At the r2SCAN level, YCu11Si in C2/m shows an interband ε2 (0.5 eV) of 99, an interband ε2 (0.75 eV) of 80, an interband ε2 (1 eV) of 54, an interband ε2 (1.25 eV) of 34, an interband ε2 (1.5 eV) of 25 and an interband ε2 (2 eV) of 13.

At the r2SCAN+rVV10 shifted to the HSE06 gap level, rhombohedral ordered Cd₀.₇₅Zn₀.₂₅Br₂ in R3̄m shows a refractive index at long wavelengths of 2.00, an electronic permittivity of 4.00, a refractive index at 589 nm of 2.05, a birefringence at long wavelengths of 0.039, a birefringence at 589 nm of 0.043 and a Abbe number of 27.

At the r2SCAN level, the 99Ru Mössbauer spectrum of cubic Fe1 Ru1 Ta1 Ti1 in F4̄3m shows an isomer shift against Ru metal (Ru) of 0.26 mm/s, a quadrupole coupling (Ru) of -0.09 mm/s, a field gradient Vzz (Ru) of -1.11 ×10²¹ V/m² and a field gradient's asymmetry (Ru) of 0.00.

At the r2SCAN level, cubic Cu4 Y1 Zn1 in F4̄3m shows a states at the Fermi level of 0.43 per eV per atom.

At the r2SCAN level, hexagonal Au1 Ga1 Y1 in P6̄m2 shows a plasma frequency of 3.90 eV, a rms Fermi velocity of 6.40 ×10⁵ m/s, a resistivity times mean free path of 22.3 ×10⁻¹⁶ Ω m², a lowest plasma frequency of 3.74 eV, a highest plasma frequency of 4.20 eV and a resistivity times mean free path along best axis of 16.6 ×10⁻¹⁶ Ω m².

At the r2SCAN+U level, trigonal Ag1 F6 Ir1 Ni1 in P3̄1c shows a nearest neighbours (Ir–F) of 2.02 Å, a nearest neighbours (Ni–F) of 2.02 Å and a nearest neighbours (Ag–F) of 2.44 Å.

According to r2SCAN, tetragonal Ag1 La4 Zn3 in P4/mmm has a mean Bader basin volume (La) of 25.6 Å³, a mean Bader basin volume (Ag) of 30.3 Å³ and a mean Bader basin volume (Zn) of 27.1 Å³.

According to r2SCAN, monoclinic Ag1 Cu2 Se3 in Cc has a resistivity times mean free path along worst axis of 16.0 ×10⁻¹⁶ Ω m².